Calculated properties

Task: estimate the PBEsol on HSE06 geometries result for Cd on Ga's site next to Mg on Ga's site in wurtzite GaN (space group P63mc) (charge -1, spin 1/2, about Cs symmetry, nucleus: N with 2 Ga at 1.91 Å, 1 Mg at 2.05 Å and 1 Cd at 2.25 Å, with the most spin).
Answer: isotropic ¹⁴N hfcc 10.5 MHz, ¹⁴N dipolar HFCC A_dip (A∥ = A_iso + 2A_dip) 18.4 MHz, ¹⁴N nuclear quadrupole coupling constant 2.72 MHz and net spin within the atom's Voronoi cell 0.395 electrons

Task: estimate the r²SCAN on HSE06 geometries result for a complex of a substitutional Zn impurity at the Al site and a substitutional Si impurity at the Al site in w-AlN (charge +1, spin 1/2, about C1 symmetry, nucleus: N with 3 Al at 1.85 to 1.89 Å and 1 Zn at 1.95 Å, 3.28 Å from the atom with the most spin) (remark: in a test radical the isotropic part was over 25% off the all-electron value).
Answer: isotropic ¹⁴N hfcc 4.59 MHz and ¹⁴N dipolar HFCC A_dip (A∥ = A_iso + 2A_dip) 4.13 MHz